Computed values

Q: What does vdW-DF2 give for Si(nPr)Cl3 adsorbed on Ru(0001), with a full layer of H in fcc hollows (molecular adsorption, coverage 0.99 nm⁻²) (remark: not checked against measurements)?
A: The adsorption energy, defined as E(adsorbate/surface) − E(surface) − E(free adsorbate) is -0.53 eV.

Q: What does DFT (r2SCAN) give for a Ga atom (bonded to 4 O; 3.99 Å from the defect) at interstitial H (charge -1; as H on metal; nearest metals In at 1.7 Å, Ga at 1.9 Å, Ga at 2.9 Å, In at 3.4 Å and In at 3.5 Å) in amorphous InGaZnO$_4$ (a-InGaZnO$_4$) (remark: not checked against measurements; a learned potential made the glass; usually not the lowest form at this charge; without the cell's charged background, about 0.2 eV higher per unit of positive charge; with the core hole its sign may differ)?
A: The initial-state ΔBE(Ga 1s) vs. the Ga mean in the defect-free film is 0.12 eV and the ΔE$_B$(Ga 1s, initial state) with respect to the same site in the defect-free cell is -0.20 eV.

Q: What does ωB97M-V/SMD//B3LYP-D4 give for the intermediate in the aqueous cleavage of the Si-N bond of Si(OH)3-N(SiH3)2 (a cluster model of silicon nitride) by HF with HCl (3 further explicit waters, etchant at 1 mol/L, its parts already together, associative path; at this point: adduct)?
A: The Wiberg bond order between the central Si and the leaving N is 0.38, the IAO atomic charge at the Si centre is 1.90 e, the IAO atomic charge on the departing N atom is -1.11 e and the Wiberg bond index (WBI) for the new Si-F bond is 0.53.

Task: estimate the r²SCAN-D4//ωB97X-D3(BJ) result for the appearance of Cl⁺ from gaseous BeCl$_2$ under electron impact (co-products: BeCl + 2 e⁻) (remark: not checked against measurements).
Answer: thermochemical threshold E$_{th}$(0 K) 18.47 eV